First-principles data

Compound & Symmetry & Functional & Density of states within about 0.2 eV of the Fermi level [states/eV per atom] \\
\hline
tetragonal HfAlSe & P4/nmm, tetragonal & GGA-PBEsol & 0.424 \\